Calculated properties

optB86b-vdW run on HSi₂O₃Cl (P1, triclinic) finished: volume per atom = 16.9 Å³/atom
r2SCAN run on Cs3AgC4 (R-3m) finished: volume per atom = 31.7 Å³/atom
PBEsol run on UPt2Ge2 (P4/nmm) finished: volume per atom = 18.1 Å³/atom
r2SCAN run on Sc2Co2Pb (P4/mbm) finished: volume per atom = 17.9 Å³/atom